Calculated properties

DFT-r2SCAN gives HgCd4S4Te [Imm2, No. 44] an average volume per atom of 27.4 Å^3/atom.
MEAM (force field) predicts that intermetallic VNi [P4/mmm, No. 123] (+1% uniaxial strain along [001]) has a strain energy per atom of 1.253 meV/atom and a tension-positive uniaxial stress of 3.224 GPa.
DFT-HSE06 predicts that the cesium nickel fluoride Cs2NiF5 [P4/mmm, No. 123] has a calculated electronic band gap of 3.75 eV.
MS-B86bl gives Sn5SiGe6 [P3m1, No. 156] (-3% biaxial strain in the (0001) plane, other dimensions held) a density of states within about 0.4 eV of the Fermi energy of 0.079 states/eV per atom.